First-principles data

LaYIn2Sc4Te4 (I4mm) was studied in AM05 (remark: doubtful: the cell and its end members may not have kept one structure), where its energy of mixing from YInSc2Te2 and LaInSc2Te2 in the P4mm structure equals 2.642 meV/atom.